First-principles data

gallium-I, (010) surface plane, 7.6 Å thin film by MACE-MPA-0 (machine-learned potential) → surface energy per unit area 0.6 J m⁻² [measured: Ga (Cmce): mean surface energy = 0.77 J/m² (293 K)]